DFT results

Compound & Symmetry & System & Method & Remark & Result \\
\hline
WMo$_{7}$Re(001) & C2/m, #12 & - & r2SCAN & on (001), next to Re & ΔE‡_diss from H$_{2}$O(g) (r²SCAN) 0.11 eV; H$_{2}$O dissociation barrier relative to the adsorbed molecule at the r2SCAN level 0.68 eV; transition-state (TS) energy for H$_{2}$O splitting at the r2SCAN level 0.11 eV; E$_{ads}$(dissociated H$_{2}$O, adjacent fragments, r2SCAN) -1.09 eV \\
Ti$_{6}$Ta$_{3}$Pb$_{4}$C$_{6}$Sb$_{2}$(001) & C2/m, #12 & - & r2SCAN & on (001), next to Pb & ΔE‡_diss from H$_{2}$O(g) (r²SCAN) 1.90 eV; H$_{2}$O dissociation barrier relative to the adsorbed molecule at the r2SCAN level 2.02 eV; transition-state (TS) energy for H$_{2}$O splitting at the r2SCAN level 1.90 eV; E$_{ads}$(dissociated H$_{2}$O, adjacent fragments, r2SCAN) 1.88 eV \\
Pd$_{6}$AuAl(31$\bar{2}$) & C2/m, #12 & - & r2SCAN & on (31−2), nearest to Al and Pd & ΔE‡_diss from H$_{2}$O(g) (r²SCAN) 0.00 eV; H$_{2}$O dissociation barrier relative to the adsorbed molecule at the r2SCAN level 0.51 eV; transition-state (TS) energy for H$_{2}$O splitting at the r2SCAN level 0 eV; E$_{ads}$(dissociated H$_{2}$O, adjacent fragments, r2SCAN) -0.89 eV \\
Cu$_{2}$GaS$_{3}$(010) & Fdd2, #43 & - & r2SCAN & on the CuGaS2 side of (010), with the saddle 0.14 eV below the gas & ΔE‡_diss from H$_{2}$O(g) (r²SCAN) 0.00 eV \\
TaCo$_{4}$Ga$_{3}$(001) & Pmmn, #59 & - & r2SCAN & on (001), O next to Ga, H to Co & ΔE‡_diss from H$_{2}$O(g) (r²SCAN) 0.72 eV; H$_{2}$O dissociation barrier relative to the adsorbed molecule at the r2SCAN level 1.09 eV; transition-state (TS) energy for H$_{2}$O splitting at the r2SCAN level 0.72 eV \\
Co2VN3 & Imm2 & (010) surface & r2SCAN & on (010), with the saddle 0.78 eV below the gas & ΔE‡_diss from H$_{2}$O(g) (r²SCAN) 0.00 eV \\
Ru3Pt2 & P63/mmc & (0001) surface & r2SCAN & on (0001), next to Pt & ΔE‡_diss from H$_{2}$O(g) (r²SCAN) 1.13 eV; H$_{2}$O dissociation barrier relative to the adsorbed molecule at the r2SCAN level 1.39 eV; transition-state (TS) energy for H$_{2}$O splitting at the r2SCAN level 1.13 eV; E$_{ads}$(dissociated H$_{2}$O, adjacent fragments, r2SCAN) 0.94 eV \\
BiRe2O6 & C2/c & (100) surface & r2SCAN & on (100), with the saddle 0.53 eV below the gas & ΔE‡_diss from H$_{2}$O(g) (r²SCAN) 0.00 eV \\
Ti$_{25}$N$_{26}$(0001) & R$\bar{3}$m, #166 & - & r2SCAN & on (0001), O next to Ti, H to N and Ti & ΔE‡_diss from H$_{2}$O(g) (r²SCAN) 0.06 eV; H$_{2}$O dissociation barrier relative to the adsorbed molecule at the r2SCAN level 0.19 eV; transition-state (TS) energy for H$_{2}$O splitting at the r2SCAN level 0.06 eV \\
Ca$_{2}$LaBi$_{2}$OSe$_{5}$(0001) & P3m1, #156 & - & the study of a molecule's splitting in DFT (r2SCAN, on a path from the gas that only a learned potential relaxed) & on the O side of (0001) & ΔE‡_diss from H$_{2}$O(g) (r²SCAN) 0.00 eV \\
Ta$_{2}$OsHg(001) & P4/nmm, #129 & - & r2SCAN & on (001), nearest to Hg & ΔE‡_diss from H$_{2}$O(g) (r²SCAN) 1.27 eV; H$_{2}$O dissociation barrier relative to the adsorbed molecule at the r2SCAN level 1.49 eV; transition-state (TS) energy for H$_{2}$O splitting at the r2SCAN level 1.27 eV \\
Hf2AlN MAX phase & P63/mmc & (0001) surface & r2SCAN & on the Hf side of (0001), with the saddle 0.62 eV below the gas & ΔE‡_diss from H$_{2}$O(g) (r²SCAN) 0.00 eV \\
Ti$_{2}$NbN$_{4}$(0001) & P$\bar{3}$m1, #164 & - & r2SCAN & on (0001), with the saddle 0.02 eV below the gas & ΔE‡_diss from H$_{2}$O(g) (r²SCAN) 0.00 eV \\
Ta$_{3}$SiB$_{4}$(001) & Pmmm, #47 & - & r2SCAN & on (001), O next to Si, H to Si and Ta & ΔE‡_diss from H$_{2}$O(g) (r²SCAN) 0.80 eV; H$_{2}$O dissociation barrier relative to the adsorbed molecule at the r2SCAN level 0.96 eV; transition-state (TS) energy for H$_{2}$O splitting at the r2SCAN level 0.8 eV; E$_{ads}$(dissociated H$_{2}$O, adjacent fragments, r2SCAN) -0.91 eV \\
Ni$_{2}$Ge(111) & P4/nmm, #129 & - & r2SCAN & on (111), next to Ni & ΔE‡_diss from H$_{2}$O(g) (r²SCAN) 0.60 eV; H$_{2}$O dissociation barrier relative to the adsorbed molecule at the r2SCAN level 0.99 eV; transition-state (TS) energy for H$_{2}$O splitting at the r2SCAN level 0.6 eV \\
ordered W$_{0.875}$Mo$_{0.125}$(110) & Im$\bar{3}$m, #229 & - & r2SCAN & on the W3Mo side of (110), with the saddle 0.22 eV below the gas & ΔE‡_diss from H$_{2}$O(g) (r²SCAN) 0.00 eV \\
Hf2Ti3Sn4N3 & R3m & (0001) surface & r2SCAN & on the second side of (0001), next to Sn & ΔE‡_diss from H$_{2}$O(g) (r²SCAN) 1.00 eV; H$_{2}$O dissociation barrier relative to the adsorbed molecule at the r2SCAN level 1.10 eV; transition-state (TS) energy for H$_{2}$O splitting at the r2SCAN level 1.00 eV; E$_{ads}$(dissociated H$_{2}$O, adjacent fragments, r2SCAN) 0.37 eV \\
Nb3Au & Pm-3n & (111) surface & r2SCAN & on (111), with the saddle 0.64 eV below the gas & ΔE‡_diss from H$_{2}$O(g) (r²SCAN) 0.00 eV \\
Mn3N & I4/mmm & (001) surface & r2SCAN & on the first side of (001), O next to Mn, H to Mn and N & ΔE‡_diss from H$_{2}$O(g) (r²SCAN) 0.09 eV; H$_{2}$O dissociation barrier relative to the adsorbed molecule at the r2SCAN level 0.47 eV; transition-state (TS) energy for H$_{2}$O splitting at the r2SCAN level 0.09 eV \\
Mn$_{2}$FeN$_{3}$(0001) & P6$_{3}$/mmc, #194 & - & r2SCAN & on (0001), with the saddle 0.39 eV below the gas & ΔE‡_diss from H$_{2}$O(g) (r²SCAN) 0.00 eV \\
Co$_{2}$MoN$_{3}$(010) & Imm2, #44 & - & r2SCAN & on (010), with the saddle 0.61 eV below the gas & ΔE‡_diss from H$_{2}$O(g) (r²SCAN) 0.00 eV \\
Pd13Tl3 & Pmm2 & (412) surface & r2SCAN & on the first side of (412), next to Pd & ΔE‡_diss from H$_{2}$O(g) (r²SCAN) 0.68 eV; H$_{2}$O dissociation barrier relative to the adsorbed molecule at the r2SCAN level 1.11 eV; transition-state (TS) energy for H$_{2}$O splitting at the r2SCAN level 0.68 eV; E$_{ads}$(dissociated H$_{2}$O, adjacent fragments, r2SCAN) -0.13 eV \\
Sn6Sb4OTe & Cm & (131) surface & r2SCAN & on the O side of (131), with the saddle 0.27 eV below the gas & ΔE‡_diss from H$_{2}$O(g) (r²SCAN) 0.00 eV \\
Ta$_{6}$Au$_{5}$C$_{4}$(0001) & R$\bar{3}$m, #166 & - & r2SCAN & on (0001), next to Au & ΔE‡_diss from H$_{2}$O(g) (r²SCAN) 1.37 eV; H$_{2}$O dissociation barrier relative to the adsorbed molecule at the r2SCAN level 1.64 eV; transition-state (TS) energy for H$_{2}$O splitting at the r2SCAN level 1.37 eV; E$_{ads}$(dissociated H$_{2}$O, adjacent fragments, r2SCAN) 1.03 eV \\
NiCu$_{47}$Ge$_{6}$(001) & Pm, #6 & - & r2SCAN & on the NiCuGe side of (001), next to Cu and Ni & ΔE‡_diss from H$_{2}$O(g) (r²SCAN) 0.12 eV; H$_{2}$O dissociation barrier relative to the adsorbed molecule at the r2SCAN level 0.73 eV; transition-state (TS) energy for H$_{2}$O splitting at the r2SCAN level 0.12 eV; E$_{ads}$(dissociated H$_{2}$O, adjacent fragments, r2SCAN) -1.04 eV \\
AlZr$_{3}$N$_{2}$(10$\bar{1}$0) & P6$_{3}$/mmc, #194 & - & r2SCAN & on (10−10), with the saddle 0.54 eV below the gas & ΔE‡_diss from H$_{2}$O(g) (r²SCAN) 0.00 eV \\
LaNi$_{6}$Ge$_{4}$(20$\bar{2}$1) & P$\bar{6}$m2, #187 & - & r2SCAN & on the NiGe side of (20−21), with the saddle 0.45 eV below the gas & ΔE‡_diss from H$_{2}$O(g) (r²SCAN) 0.00 eV \\
Nb$_{2}$CP(10$\bar{1}$0) & P6$_{3}$/mmc, #194 & - & r2SCAN & on (10−10), with the saddle 0.27 eV below the gas & ΔE‡_diss from H$_{2}$O(g) (r²SCAN) 0.00 eV \\
Ge9Sb2 & Pmma & (001) surface & r2SCAN & on (001), next to Ge & ΔE‡_diss from H$_{2}$O(g) (r²SCAN) 0.24 eV; H$_{2}$O dissociation barrier relative to the adsorbed molecule at the r2SCAN level 0.60 eV; transition-state (TS) energy for H$_{2}$O splitting at the r2SCAN level 0.24 eV; E$_{ads}$(dissociated H$_{2}$O, adjacent fragments, r2SCAN) -1.15 eV \\